Computed values

| compound | symmetry | functional | E_f [eV per atom] |
|---|---|---|---|
| CoCa2Ge2O7 | P-421m, No. 113 | HSE06 | -2.21 |
| Ti53HoC27N27 | P1, No. 1 | r2SCAN | -1.48 |